First-principles data

gas-phase reaction PH2(OEt) → PH2 + OEt / PBE0-D3(BJ) / d<sub>reactant</sub>(P-O), leaving ligand 1.634 angstrom / total WMBO to the leaving ligand 0.87 / relaxed force constant of the bond that breaks 440 N/m / Bader fragment charge of the leaving ligand before dissociation -0.75 e / vertical electronic dissociation energy (unrelaxed fragments) 344 kJ mol⁻¹